{"compound": "a-SiC:H with 42 at.% H (modeled as Si₄₀C₄₄H₆₀)", "system": "reaction Si-C + H2 → Si-H + H-C of one molecule with one Si-C bond, single typical site, bond length 1.88 Å, first shell of target Si: 4 C, of leaving C: 2 H and 2 Si, angles to the bond at C: 107°, 108°, 111°", "method": "r2SCAN+rVV10", "remark": "not checked against measurements; the glass is a bond-switching model", "energy of the molecule beside the bond before it reacts (relative to the free gas and the empty glass) [eV]": -0.10}
{"compound": "amorphous SiO2 of ordinary density, built by bond switching", "system": "reaction Si-O + NH3 → Si-NH2 + H-O of one molecule with one Si-O bond, at one 1.63 Å bond picked for a low transition state, with the attacked Si bonded to 4 O, and the leaving O to 2 Si at an angle of 131° to the bond", "method": "r2SCAN on r2SCAN+rVV10 geometries", "remark": "not checked against measurements; the glass is a bond-switching model", "energy of the molecule beside the bond before it reacts (relative to the free gas and the empty glass) [eV]": -0.33}
{"compound": "Si₂N₂O glass", "system": "reaction Si-O + H2 → Si-H + H-O of one molecule with one Si-O bond, scission of a representative 1.6 Å bond, with 3 O and 1 N around the attacked silicon and 2 Si subtending 145° at the leaving oxygen", "method": "r2SCAN on r2SCAN+rVV10 geometries", "remark": "not checked against measurements; a learned potential made the glass", "energy of the molecule beside the bond before it reacts (relative to the free gas and the empty glass) [eV]": 0.05}
{"compound": "TiO₂ glass", "system": "reaction Ti-O + HF → Ti-F + H-O of one molecule with one Ti-O bond, scission of one 1.79 Å bond chosen for its low-energy product, with 5 O around the attacked titanium and 2 Ti subtending 138° at the leaving oxygen", "method": "PBE0-D3(BJ) on r2SCAN+rVV10 geometries", "remark": "not checked against measurements; a learned potential made the glass; other bonds change too; the search is unsure in glasses with a metal", "energy of the molecule beside the bond before it reacts (relative to the free gas and the empty glass) [eV]": -0.21}
{"compound": "organosilicate glass (SiCOH) with one methyl group to each Si (modelled as Si22C22O33H66)", "system": "reaction Si-CH3 + HCl → Si-Cl + CH4 of one molecule with one Si-CH3 bond, at one 1.85 Å bond picked for a low product, with the attacked Si bonded to 2 O and 2 C, and the leaving C to 3 H and 1 Si at angles of 110°, 111° and 112° to the bond", "method": "PBE0-D3(BJ) on r2SCAN+rVV10 geometries", "remark": "not checked against measurements; the glass is a bond-switching model", "energy of the molecule beside the bond before it reacts (relative to the free gas and the empty glass) [eV]": 0.08}
{"compound": "amorphous SiOCN with 11% H (modelled as Si40O40N18C10H14)", "system": "reaction Si-O + H2 → Si-H + H-O of one molecule with one Si-O bond, at one 1.67 Å bond picked for a low transition state, with the attacked Si bonded to 3 O and 1 C, and the leaving O to 2 Si at an angle of 158° to the bond", "method": "PBE0-D3(BJ) on r2SCAN+rVV10 geometries", "remark": "not checked against measurements; the glass is a bond-switching model", "energy of the molecule beside the bond before it reacts (relative to the free gas and the empty glass) [eV]": -0.17}
{"compound": "amorphous HfSiO4", "system": "reaction Hf-O + H2O → Hf-OH + H-O of one molecule with one Hf-O bond, at one 2.07 Å bond picked as typical, with the attacked Hf bonded to 6 O, and the leaving O to 3 Hf at angles of 98° and 138° to the bond", "method": "rev-vdW-DF2 on r2SCAN+rVV10 geometries", "remark": "not checked against measurements; a learned potential made the glass; other bonds change too; the search is unsure in glasses with a metal", "energy of the molecule beside the bond before it reacts (relative to the free gas and the empty glass) [eV]": -1.07}
{"compound": "TiSi₂O₆ glass", "system": "reaction Ti-O + H2O → Ti-OH + H-O of one molecule with one Ti-O bond, scission of one typical 1.81 Å bond, first shell of attacked Ti: 4 O, of departing O: 1 Si + 1 Ti, O-centered angle involving this bond 155°", "method": "r2SCAN on r2SCAN+rVV10 geometries", "remark": "not checked against measurements; a learned potential made the glass; other bonds change too; the search is unsure in glasses with a metal", "energy of the molecule beside the bond before it reacts (relative to the free gas and the empty glass) [eV]": -0.35}